First-principles data

Formula	System	Method	Remark	Result
aqueous cleavage of the Si-O bond of SiF3-OAl(OH)3⁻ (a cluster model of a silicate of Al) by water	associative mechanism, in pure water, 3 extra water molecules treated explicitly	r2SCAN-D4/SMD//B3LYP-D4	this method missed its lab check; includes the metal's uptake of water; the metal may hold too few waters; forms with a further bridge, which can be much lower, were left out	G(INT3, adduct) − G(separated reactants) at 25 °C 2.0 kJ/mol; relative Gibbs energy of TS4 (Si-O bond forming, 25 °C, separated reactants = 0) 25.7 kJ/mol; ΔG(INT4) vs. separated reactants (adduct, 25 °C) 19.3 kJ/mol; G(fifth intermediate, adduct) − G(separated reactants) at 25 °C 25.8 kJ/mol; Gibbs energy of the sixth activated complex (Si-O cleavage) minus the summed Gibbs energies of the isolated reactants at 25 °C 41.5 kJ/mol; relative free energy of the product complex (PC) at 25 °C, with the sum of the isolated reactants set to zero 5.7 kJ/mol
water-induced splitting of the Si–N linkage of Si(NHSiH₃)(NH₂)₂-NHSiH₃ (a molecular model of silicon nitride) in aqueous media	associative mechanism, in pure water, 3 extra water molecules treated explicitly	PBE0-D3(BJ)/SMD//B3LYP-D4	this method missed its lab check	G(INT3, adduct) − G(separated reactants) at 25 °C 35.8 kJ/mol
aqueous Si-O bond rupture in the Si(NH₂)(OH)₂-OSiH₃ cluster model of Si oxynitride with H₂F₃⁻ as the etching species	3 additional explicit water molecules, 1 M etchant, associative mechanism	PBE0-D3(BJ)/SMD//B3LYP-D4	this method missed its lab check	G(INT3, adduct) − G(separated reactants) at 25 °C -15.2 kJ/mol; fourth transition-state free energy with respect to infinitely separated reactants (silicon–oxygen bond cleavage, 25 °C) 3.2 kJ/mol; relative free energy of the product complex (PC) at 25 °C, with the sum of the isolated reactants set to zero -36.5 kJ/mol
H₃PO₄-facilitated water attack on cluster-modeled SiO₂ (SiF₃-OSi(OSiH₃)₃) with Si-O bond rupture in an aqueous medium	3 additional explicit water molecules, 1 M etchant, associative mechanism	ωB97M-V/C-PCM//B3LYP-D4	this method missed its lab check; a structure keeps a stray imaginary mode	G(INT3, adduct) − G(separated reactants) at 25 °C 33.9 kJ/mol
breaking of the Si-O bond of Si(NH₂)₂(OH)-OSiH₃ by a pair of HF in water (silicon oxynitride cluster model)	3 additional explicit water molecules, 1 M preassociated etchant, associative pathway	ωB97M-V/SMD//B3LYP-D4	this method missed its lab check	G(INT3, adduct) − G(separated reactants) at 25 °C -79.9 kJ/mol; Gibbs free energy change at 25 °C from the separated reactants to transition state 4 (H-transfer step) -53.9 kJ/mol; ΔG(INT4) vs. separated reactants (adduct, 25 °C) -63.1 kJ/mol; Gibbs free energy of the fifth transition state (Si–O bond cleavage) relative to the separated reactants at 25 °C -46.3 kJ/mol; relative free energy of the product complex (PC) at 25 °C, with the sum of the isolated reactants set to zero -106.2 kJ/mol
aqueous cleavage of the Si-Si bond of SiH(NH2)2-SiH3 (a cluster model of silicon-rich nitride) by water	associative mechanism, in pure water, 3 extra water molecules treated explicitly	DLPNO-CCSD(T)/CBS//B3LYP-D4 plus ωB97M-V/SMD solvation	this method missed its lab check	G(INT3, adduct) − G(separated reactants) at 25 °C -16.5 kJ/mol; Gibbs energy of the fourth transition state relative to the separated reactants (Si-Si breaks, 25 °C) 13.8 kJ/mol; Gibbs free energy of INT4 relative to the separated reactants (bond broken, new group on the centre) at 25 °C -22.6 kJ/mol; Gibbs free energy of TS5 (H transfer) relative to the separated reactants at 25 °C -13.3 kJ/mol; relative free energy of the product complex (PC) at 25 °C, with the sum of the isolated reactants set to zero -119.4 kJ/mol
the aqueous cleavage of the Si-N bond of Si(NH2)(OH)2-NH2 (a cluster model of silicon nitride) by two HF	3 further explicit waters, etchant at 1 mol/L, its parts already together, associative path	PBE0-D3(BJ)/SMD//B3LYP-D4	this method missed its lab check	G(INT3, adduct) − G(separated reactants) at 25 °C -105.1 kJ/mol; fourth transition-state free energy with respect to infinitely separated reactants (silicon–nitrogen bond cleavage, 25 °C) -64.0 kJ/mol; relative free energy of the product complex (PC) at 25 °C, with the sum of the isolated reactants set to zero -118.9 kJ/mol
Si–O bond-breaking reaction of H₃PO₄ with the aluminum silicate cluster SiF₃-OAl(OH)₂(H₂O) in water	3 additional explicit water molecules, 1 M etchant, associative mechanism	PBE0-D3(BJ)/SMD//B3LYP-D4	this method missed its lab check; includes the metal's uptake of water; the metal may hold too few waters; forms with a further bridge, which can be much lower, were left out	G(INT3, adduct) − G(separated reactants) at 25 °C -12.5 kJ/mol; Gibbs free energy change at 25 °C from the separated reactants to transition state 4 (H-transfer step) -1.1 kJ/mol; ΔG(INT4) vs. separated reactants (adduct, 25 °C) -11.7 kJ/mol; relative free energy of transition state 5 from the separated reactants, Si–O dissociation and H transfer, 25 °C 21.4 kJ/mol; relative free energy of the product complex (PC) at 25 °C, with the sum of the isolated reactants set to zero -7.7 kJ/mol
Ti-O bond scission by aqueous HF₂⁻ in Ti(OSiH₃)₂(OH)-OSiH₃ (a model cluster for Ti silicate)	3 additional explicit water molecules, 1 M etchant, pathway in which the metal first binds the incoming group	r2SCAN-D4/SMD//B3LYP-D4	this method missed its lab check; includes the metal's uptake of water; the metal may hold too few waters; forms with a further bridge, which can be much lower, were left out	ΔG of INT3 vs. separated reactants (bond intact, new ligand other than H2O on the metal, 25 °C) -29.8 kJ/mol; relative free energy of the product complex (PC) at 25 °C, with the sum of the isolated reactants set to zero -35.4 kJ/mol
Si–O bond-breaking reaction of HF with the hafnium silicate cluster SiF₃-OHf(OH)₃ in water	3 additional explicit water molecules, 1 M etchant, associative mechanism	LC-ωPBE-D3(BJ)/SMD//B3LYP-D4	this method missed its lab check; includes the metal's uptake of water; the metal may hold too few waters; forms with a further bridge, which can be much lower, were left out	G(INT3, adduct) − G(separated reactants) at 25 °C -59.6 kJ/mol; ΔG(INT4) vs. separated reactants (adduct, 25 °C) -59.7 kJ/mol; Gibbs free energy of the fifth transition state (Si–O bond cleavage) relative to the separated reactants at 25 °C -29.6 kJ/mol; relative free energy of the product complex (PC) at 25 °C, with the sum of the isolated reactants set to zero -51.4 kJ/mol
reaction of F⁻(aq) with the silicon nitride model cage Si₄(NH)₆ that breaks the Si–N bond of SiF-NH at one corner (remaining corners terminated with H)	3 additional explicit water molecules, 1 M etchant, associative mechanism	PBE0-D3(BJ)/SMD//B3LYP-D4	this method missed its lab check	G(INT3, adduct) − G(separated reactants) at 25 °C 37.3 kJ/mol
Si–N bond cleavage in Si(NH₂)₂(OH)-NHSiH₃ (silicon nitride cluster model) via acid hydrolysis with aqueous H₃O⁺	1 explicit waters beyond the reactants, c(etchant) = 1 mol/L, associative	ωB97M-V/SMD//B3LYP-D4	this method missed its lab check; with so few waters the separated reactants lie too high, so the etchant seems too reactive	G(INT3, adduct) − G(separated reactants) at 25 °C -73.3 kJ/mol; fourth transition-state free energy with respect to infinitely separated reactants (silicon–nitrogen bond cleavage, 25 °C) -54.3 kJ/mol; relative free energy of the product complex (PC) at 25 °C, with the sum of the isolated reactants set to zero -128.5 kJ/mol